Computed values

Crystal & Space group & System & measured & Functional & Remark & Result \\
\hline
HfSiO4 & P2 & - & - & RPBE & doubtful & hole conductivity effective mass (directional harmonic mean) 2.239 m₀ \\
SnGe2SiO8 & P3 & - & - & GGA-PBEsol & - & hole conductivity effective mass (directional harmonic mean) 2.606 m₀ \\
GeSiO4 & I-4m2 & - & - & GGA-PBEsol & doubtful & hole conductivity effective mass (directional harmonic mean) 2.497 m₀ \\
Al6 N5 P1 & P31m & - & - & GGA-PBEsol & doubtful & hole conductivity effective mass (directional harmonic mean) 0.787 m₀ \\
anhydrite (calcium sulphate) & - & uniaxial strain ∥ [100]: +1.6%, transverse dimensions constant & - & DFT-LDA & doubtful & hole conductivity effective mass (directional harmonic mean) 3.569 m₀ \\
In1 N8 Sc1 Y6 & C2/m & +1% biaxial strain parallel to (001) & - & GGA-PBEsol & - & hole conductivity effective mass (directional harmonic mean) 0.548 m₀; E(ε) − E(0) 3.027 meV per atom; mean biaxial stress (tension positive) 3.627 GPa \\
bismuth(III) telluride (Bi$_{2}$Te$_{3}$) & R$\bar{3}$m & -1.5% biaxial strain parallel to (0001) & unstrained Bi2Te3 (R-3m): hole mass = 0.21 m_e (300 K) & DFT-LDA & doubtful: the gap is so narrow that the bands may be inverted & hole conductivity effective mass (directional harmonic mean) 0.057 m₀ \\
O8 Si1 Sn3 & C2/m & - & - & GGA-PBEsol & - & hole conductivity effective mass (directional harmonic mean) 1.467 m₀ \\
Ta3VO10 & Pm & - & - & GGA-PBEsol & - & hole conductivity effective mass (directional harmonic mean) 3.329 m₀ \\
N11 Si6 Y3 & P4bm & -1% [001] uniaxial strain & - & GGA-PBE & - & hole conductivity effective mass (directional harmonic mean) 1.627 m₀; E(ε) − E(0) 1.156 meV per atom; uniaxial stress (tension positive) -2.897 GPa \\
ScZnAlO4 & R3m & - & - & revTPSS & doubtful & hole conductivity effective mass (directional harmonic mean) 1.686 m₀ \\
PX-phase lead titanium oxide & - & +2% [110] uniaxial strain & - & optB88-vdW & doubtful & hole conductivity effective mass (directional harmonic mean) 1.406 m₀ \\